Simulation summary

According to r²SCAN, orthorhombic Pt₇Zn₁₂ in Pbam, no. 55 has an interband ε2 (0.5 eV) of 65, an interband ε2 (0.75 eV) of 44, an interband ε2 (1 eV) of 23, an interband ε2 (1.25 eV) of 20, an interband ε2 (1.5 eV) of 13 and an interband ε2 (2 eV) of 8.9.
According to r2SCAN+rVV10 shifted to the HSE06 gap, monoclinic ClPuTe in P2₁/m, no. 11 has a theoretical onset above band gap of 0.12 eV, an onset of direct absorption at 10 per μm of 2.18 eV, a direct absorption at 589 nm of 6.8 per μm and an efficiency of an ideal solar cell 0.5 μm thick by direct absorption of 22.8 %.